r2SCAN+U, with HSE06's ε∞ predicts that CuCo2SiO5 [C2/m] has a birefringence Δn at zero frequency of 0.565.